Relaxed structures from a DFT study of these cases:
- the etch step (*Ge)(*Si)(*SiH)GeH + H2O2(g) → (*Ge)(*Si)GeH(OH) + *SiH(OH) (H2O2 breaking the Ge-Si dimer bond) on Si0.5Ge0.5(100)-(2×1), with one H on each dimer atom
- the etch step H2O2(g) → H2O (near the surface, with no covalent bond to it) + O (on a further Ge and a further Si), with the surface's Ge-Si parted (the first reaction of H2O2 near the Ge-Si dimer bond of (*Ge)(*Si)(*SiH)GeH) on Si0.5Ge0.5(100)-(2×1), with one H on each dimer atom

They can include metastable forms, forms that only their symmetry keeps from distorting, and reference structures, such as a clean host or a free molecule. Many lattices were held, and may come from another functional. Learned potentials proposed many of the starting structures, and made any amorphous part.

A slab (28 Ge, 26 H, 2 O and 28 Si atoms), relaxed in r2SCAN+rVV10 with the first 32 atoms held:
84
Lattice="11.0667 0 0 0 11.0667 0 0 0 25" pbc="T T F"
H 3.598 0.842 6.015
H 9.121 0.841 6.005
H 4.704 1.916 6.021
H 10.257 1.954 6.036
H 0.807 3.582 6.037
H 6.372 3.599 6.016
H 1.93 4.685 6.029
H 7.483 4.721 6.046
H 9.133 6.326 6.044
H 3.584 6.371 6
H 4.724 7.489 6.036
H 10.237 7.505 6.044
H 0.831 9.102 6.049
H 6.342 9.119 6.042
H 1.928 10.234 6.016
H 7.467 10.225 6.018
Ge 2.767 0 6.959
Ge 8.3 0 6.959
Si 0 2.767 6.959
Ge 5.533 2.767 6.959
Ge 2.767 5.533 6.959
Si 8.3 5.533 6.959
Si 0 8.3 6.959
Si 5.533 8.3 6.959
Si 1.383 1.383 8.343
Ge 6.917 1.383 8.343
Si 4.15 4.15 8.343
Ge 9.683 4.15 8.343
Si 1.383 6.917 8.343
Si 6.917 6.917 8.343
Ge 4.15 9.683 8.343
Ge 9.683 9.683 8.343
Si 2.722 2.809 9.674
Si 0.055 5.512 9.705
Ge 5.531 5.534 9.727
Ge 2.752 8.28 9.746
Si 8.258 8.301 9.689
Si 5.55 11.048 9.719
Ge 11.063 0.046 9.766
Ge 8.332 2.741 9.794
Ge 4.117 1.389 10.988
Ge 9.666 6.898 10.992
Si 1.365 4.125 11.138
Si 6.934 4.166 11.07
Si 1.396 9.704 11.066
Si 9.715 1.399 11.24
Ge 4.157 6.919 11.231
Ge 6.908 9.666 11.175
Ge 5.535 2.776 12.378
Si 8.279 5.543 12.367
Ge 11.052 8.325 12.377
Si 2.767 11.062 12.361
Si 0.035 2.765 12.587
Ge 2.725 5.488 12.627
Si 5.537 8.305 12.647
Ge 8.342 11.057 12.65
Si 1.457 1.289 13.827
Si 4.089 9.785 13.834
Ge 9.636 4.243 13.867
Si 6.985 6.837 13.851
Ge 1.277 6.977 13.949
Si 9.779 9.605 13.934
Ge 6.829 1.437 13.951
Ge 4.223 4.077 13.966
Si 4.991 0.453 15.125
Si 6.065 5.083 15.127
Ge 8.792 7.775 15.138
Ge 2.269 8.884 15.108
Si 0.511 10.597 15.081
Ge 3.254 2.175 15.163
Ge 7.778 3.328 15.175
Si 10.521 6.046 15.176
H 5.328 0.026 16.515
H 5.732 5.501 16.52
H 0.176 11.026 16.473
H 2.821 2.506 16.609
H 8.186 2.992 16.628
H 10.86 5.623 16.561
H 8.331 8.159 16.564
H 2.722 8.552 16.551
O 10.866 8.356 17.613
H 10.299 9.142 17.623
H 1.59 8.851 17.934
O 0.837 8.769 18.544

A slab (28 Ge, 26 H, 2 O and 28 Si atoms), relaxed in r2SCAN+rVV10 with the first 32 atoms held:
84
Lattice="11.0667 0 0 0 11.0667 0 0 0 25" pbc="T T F"
H 3.598 0.842 6.015
H 9.121 0.841 6.005
H 4.704 1.916 6.021
H 10.257 1.954 6.036
H 0.807 3.582 6.037
H 6.372 3.599 6.016
H 1.93 4.685 6.029
H 7.483 4.721 6.046
H 9.133 6.326 6.044
H 3.584 6.371 6
H 4.724 7.489 6.036
H 10.237 7.505 6.044
H 0.831 9.102 6.049
H 6.342 9.119 6.042
H 1.928 10.234 6.016
H 7.467 10.225 6.018
Ge 2.767 0 6.959
Ge 8.3 0 6.959
Si 0 2.767 6.959
Ge 5.533 2.767 6.959
Ge 2.767 5.533 6.959
Si 8.3 5.533 6.959
Si 0 8.3 6.959
Si 5.533 8.3 6.959
Si 1.383 1.383 8.343
Ge 6.917 1.383 8.343
Si 4.15 4.15 8.343
Ge 9.683 4.15 8.343
Si 1.383 6.917 8.343
Si 6.917 6.917 8.343
Ge 4.15 9.683 8.343
Ge 9.683 9.683 8.343
Si 2.723 2.809 9.673
Si 0.056 5.512 9.707
Ge 5.543 5.529 9.726
Ge 2.744 8.282 9.746
Si 8.257 8.301 9.69
Si 5.55 11.048 9.718
Ge 0.001 0.035 9.766
Ge 8.33 2.749 9.793
Ge 4.115 1.385 10.988
Ge 9.669 6.902 10.994
Si 1.369 4.125 11.139
Si 6.945 4.175 11.089
Si 1.383 9.688 11.086
Si 9.718 1.399 11.218
Ge 4.156 6.915 11.207
Ge 6.907 9.665 11.175
Ge 5.535 2.775 12.375
Si 8.304 5.556 12.392
Ge 11.041 8.299 12.416
Si 2.767 11.052 12.361
Ge 8.342 0.008 12.632
Si 0.04 2.746 12.568
Ge 2.736 5.496 12.618
Si 5.511 8.309 12.629
Si 1.458 1.276 13.821
Si 6.939 6.831 13.833
Si 4.068 9.771 13.843
Ge 6.824 1.435 13.944
Ge 9.655 4.208 13.859
Si 9.795 9.659 13.931
Ge 4.222 4.073 13.96
Ge 1.308 6.972 13.967
Si 4.989 0.445 15.117
Si 6.062 5.068 15.132
Si 0.526 10.609 15.117
Ge 3.252 2.17 15.153
Ge 7.779 3.317 15.169
Ge 8.49 8.076 15.177
Ge 2.271 8.883 15.161
Si 10.757 5.793 15.265
O 9.645 6.828 15.904
H 0.342 5.104 16.413
H 0.178 0.018 16.482
H 5.342 0.024 16.505
H 5.727 5.495 16.521
H 7.859 8.651 16.465
H 2.817 2.509 16.596
H 8.189 2.971 16.619
H 2.714 8.551 16.591
H 10.46 7.792 17.274
O 11.032 8.463 17.682
H 10.749 8.52 18.599

A slab (28 Ge, 26 H, 2 O and 28 Si atoms), relaxed in r2SCAN+rVV10 with the first 32 atoms held:
84
Lattice="11.0667 0 0 0 11.0667 0 0 0 25" pbc="T T F"
H 3.598 0.842 6.015
H 9.121 0.841 6.005
H 4.704 1.916 6.021
H 10.257 1.954 6.036
H 0.807 3.582 6.037
H 6.372 3.599 6.016
H 1.93 4.685 6.029
H 7.483 4.721 6.046
H 9.133 6.326 6.044
H 3.584 6.371 6
H 4.724 7.489 6.036
H 10.237 7.505 6.044
H 0.831 9.102 6.049
H 6.342 9.119 6.042
H 1.928 10.234 6.016
H 7.467 10.225 6.018
Ge 2.767 0 6.959
Ge 8.3 0 6.959
Si 0 2.767 6.959
Ge 5.533 2.767 6.959
Ge 2.767 5.533 6.959
Si 8.3 5.533 6.959
Si 0 8.3 6.959
Si 5.533 8.3 6.959
Si 1.383 1.383 8.343
Ge 6.917 1.383 8.343
Si 4.15 4.15 8.343
Ge 9.683 4.15 8.343
Si 1.383 6.917 8.343
Si 6.917 6.917 8.343
Ge 4.15 9.683 8.343
Ge 9.683 9.683 8.343
Si 2.723 2.809 9.673
Si 0.055 5.512 9.706
Ge 5.531 5.534 9.728
Ge 2.752 8.28 9.746
Si 8.26 8.3 9.689
Si 5.552 11.045 9.718
Ge 11.064 0.045 9.766
Ge 8.333 2.741 9.793
Ge 4.117 1.386 10.986
Ge 9.668 6.899 10.994
Si 1.367 4.126 11.138
Si 6.936 4.166 11.068
Si 1.395 9.702 11.067
Si 9.717 1.399 11.239
Ge 4.158 6.921 11.23
Ge 6.911 9.665 11.175
Ge 5.536 2.775 12.371
Si 8.279 5.544 12.367
Ge 11.054 8.324 12.383
Si 2.768 11.059 12.361
Si 0.036 2.766 12.586
Ge 2.725 5.492 12.627
Si 5.541 8.304 12.646
Ge 8.346 11.056 12.65
Si 1.458 1.289 13.826
Si 4.091 9.78 13.833
Ge 6.83 1.436 13.943
Ge 9.638 4.244 13.864
Si 6.99 6.84 13.851
Si 9.78 9.604 13.94
Ge 4.227 4.078 13.958
Ge 1.279 6.976 13.956
Si 4.994 0.452 15.119
Si 6.068 5.081 15.122
Ge 8.791 7.777 15.149
Ge 2.272 8.886 15.113
Si 0.515 10.598 15.082
Ge 3.258 2.177 15.155
Ge 7.779 3.324 15.17
Si 10.517 6.045 15.177
H 5.342 0.028 16.508
H 5.728 5.493 16.515
H 0.187 11.024 16.477
H 2.83 2.515 16.601
H 8.182 2.982 16.623
H 10.856 5.613 16.559
H 8.325 8.159 16.57
H 2.738 8.573 16.559
O 11.002 8.228 17.541
H 1.752 7.88 17.892
H 10.788 9.068 17.973
O 0.959 7.714 18.433

A slab (28 Ge, 26 H, 2 O and 28 Si atoms), relaxed in r2SCAN+rVV10 with the first 32 atoms held:
84
Lattice="11.0667 0 0 0 11.0667 0 0 0 25" pbc="T T F"
H 3.598 0.842 6.015
H 9.121 0.841 6.005
H 4.704 1.916 6.021
H 10.257 1.954 6.036
H 0.807 3.582 6.037
H 6.372 3.599 6.016
H 1.93 4.685 6.029
H 7.483 4.721 6.046
H 9.133 6.326 6.044
H 3.584 6.371 6
H 4.724 7.489 6.036
H 10.237 7.505 6.044
H 0.831 9.102 6.049
H 6.342 9.119 6.042
H 1.928 10.234 6.016
H 7.467 10.225 6.018
Ge 2.767 0 6.959
Ge 8.3 0 6.959
Si 0 2.767 6.959
Ge 5.533 2.767 6.959
Ge 2.767 5.533 6.959
Si 8.3 5.533 6.959
Si 0 8.3 6.959
Si 5.533 8.3 6.959
Si 1.383 1.383 8.343
Ge 6.917 1.383 8.343
Si 4.15 4.15 8.343
Ge 9.683 4.15 8.343
Si 1.383 6.917 8.343
Si 6.917 6.917 8.343
Ge 4.15 9.683 8.343
Ge 9.683 9.683 8.343
Si 2.723 2.809 9.673
Si 0.054 5.513 9.706
Ge 5.531 5.535 9.728
Ge 2.751 8.28 9.746
Si 8.259 8.3 9.689
Si 5.551 11.046 9.718
Ge 11.065 0.045 9.766
Ge 8.333 2.741 9.793
Ge 4.117 1.386 10.986
Ge 9.667 6.899 10.994
Si 1.366 4.126 11.137
Si 6.935 4.166 11.068
Si 1.395 9.702 11.068
Si 9.717 1.399 11.239
Ge 4.157 6.921 11.231
Ge 6.91 9.665 11.175
Ge 5.536 2.775 12.372
Si 8.278 5.543 12.366
Ge 11.053 8.323 12.382
Si 2.768 11.059 12.361
Si 0.036 2.766 12.586
Ge 2.724 5.49 12.627
Si 5.54 8.304 12.647
Ge 8.346 11.056 12.649
Si 1.459 1.29 13.825
Si 4.09 9.78 13.834
Ge 6.83 1.436 13.944
Ge 9.636 4.243 13.864
Si 6.99 6.84 13.851
Si 9.78 9.604 13.938
Ge 4.226 4.078 13.957
Ge 1.277 6.975 13.955
Si 4.995 0.452 15.12
Si 6.067 5.081 15.122
Ge 8.792 7.776 15.148
Ge 2.27 8.885 15.112
Si 0.514 10.598 15.079
Ge 3.259 2.177 15.155
Ge 7.778 3.324 15.171
Si 10.517 6.044 15.176
H 5.343 0.028 16.508
H 5.725 5.493 16.515
H 0.187 11.027 16.473
H 2.83 2.518 16.6
H 8.183 2.98 16.624
H 10.856 5.61 16.558
H 8.327 8.16 16.57
H 2.737 8.571 16.557
O 10.973 8.241 17.54
H 1.735 7.983 17.907
H 10.724 9.099 17.914
O 0.95 7.832 18.463

A slab (28 Ge, 26 H, 2 O and 28 Si atoms), relaxed in r2SCAN+rVV10 with the first 32 atoms held:
84
Lattice="11.0667 0 0 0 11.0667 0 0 0 25" pbc="T T F"
H 3.598 0.842 6.015
H 9.121 0.841 6.005
H 4.704 1.916 6.021
H 10.257 1.954 6.036
H 0.807 3.582 6.037
H 6.372 3.599 6.016
H 1.93 4.685 6.029
H 7.483 4.721 6.046
H 9.133 6.326 6.044
H 3.584 6.371 6
H 4.724 7.489 6.036
H 10.237 7.505 6.044
H 0.831 9.102 6.049
H 6.342 9.119 6.042
H 1.928 10.234 6.016
H 7.467 10.225 6.018
Ge 2.767 0 6.959
Ge 8.3 0 6.959
Si 0 2.767 6.959
Ge 5.533 2.767 6.959
Ge 2.767 5.533 6.959
Si 8.3 5.533 6.959
Si 0 8.3 6.959
Si 5.533 8.3 6.959
Si 1.383 1.383 8.343
Ge 6.917 1.383 8.343
Si 4.15 4.15 8.343
Ge 9.683 4.15 8.343
Si 1.383 6.917 8.343
Si 6.917 6.917 8.343
Ge 4.15 9.683 8.343
Ge 9.683 9.683 8.343
Si 2.73 2.788 9.673
Si 0.047 5.532 9.704
Ge 5.531 5.536 9.727
Ge 2.756 8.276 9.748
Si 8.279 8.291 9.687
Si 5.533 11.053 9.72
Ge 11.06 0.05 9.767
Ge 8.328 2.746 9.791
Ge 4.089 1.357 11.037
Ge 9.696 6.929 11.041
Si 1.367 4.126 11.088
Si 6.933 4.17 11.07
Si 1.396 9.704 11.062
Ge 6.913 9.662 11.127
Si 9.71 1.407 11.237
Ge 4.162 6.918 11.236
Ge 5.526 2.776 12.374
Si 8.282 5.552 12.37
Ge 0.035 8.369 12.449
Si 2.725 11.008 12.433
Si 0.044 2.801 12.546
Ge 2.706 5.46 12.589
Si 5.574 8.319 12.617
Ge 8.31 11.051 12.612
Si 1.421 1.33 13.82
Ge 6.819 1.433 13.936
Ge 9.634 4.244 13.859
Si 6.991 6.843 13.852
Si 9.735 9.634 13.939
Si 4.13 9.747 13.854
Ge 4.215 4.08 13.954
Ge 1.311 6.941 13.957
Si 4.993 0.45 15.134
Si 6.064 5.08 15.117
Si 10.905 0.196 15.153
Ge 3.25 2.175 15.157
Ge 7.772 3.324 15.159
Si 10.523 6.047 15.165
Ge 8.791 7.782 15.155
Ge 2.998 8.147 15.245
H 9.905 1.237 15.545
H 4.064 7.105 15.639
H 5.347 0.053 16.526
H 5.741 5.474 16.518
H 2.822 2.509 16.608
H 8.176 2.986 16.613
H 10.848 5.64 16.561
H 8.354 8.145 16.59
O 0.478 10.64 16.568
H 1.705 9.355 16.74
O 2.449 8.733 16.833
H 0.748 0.224 17.226
